crystal; symmetry; functional; formation energy from the elements [eV/atom]
matlockite-type barium fluoride iodide; P4/nmm; PBE0; -3.10